Computed values

PET-OMat-S+D3(BJ) (machine-learned potential) run on Ge6Sn3SiC6 [Pm] finished: G_Hill = 82.96 GPa, modulus of elasticity (Hill average) = 201.8 GPa, maximum zone-centre vibrational frequency of the computational cell = 680.6 cm⁻¹, alloy formation enthalpy from the Fmm2 parent compounds Ge3Si2C3 and Ge3Sn2C3 = 7.767 meV per atom, ν_VRH = 0.216, Vickers hardness (empirical model) = 12.53 GPa
PET-OMAD-S (machine-learned potential) run on CHf5N4(001) [I4/mmm, No. 139], slab thickness = 11.3 Å finished: surface energy γ = 1.44 J m⁻²
SevenNet-0 (machine-learned potential) run on SrCa2Al [P4/mmm] finished: volume = 37.0 Å3/atom
r²SCAN run on NaCl-type stannous selenide, Be(Sn) center, 1/27 substitution (remark: doubtful: the cells may differ in a second way, such as a distortion that only some of them made, so their differences needn't come from the stated change) finished: substitutional energy = -0.04 eV
r²SCAN run on BiPd6Ta [P4/mmm, No. 123], neutral Pd(Bi) center, 32-atom supercell finished: N(E) within ~0.4 eV of EF = 0.437 states/eV per atom
GGA-PBEsol run on Ba3Pd2Zn4 [C2/m, No. 12], Mg(Zn) center (next to 1 Pd and 2 Zn), 1/12 substitution finished: N(E) within ~0.4 eV of EF = 0.615 states/eV per atom
GGA-PBEsol run on Br4Cs2I2Sn [I4/mmm, No. 139] (remark: doubtful) finished: directionally averaged hole effective mass (harmonic mean) = 0.882 m_0
r²SCAN run on AuCuGa2O4 [P-6m2], Ag substituting for Cu, 1 in 4 finished: substitutional energy = 0.56 eV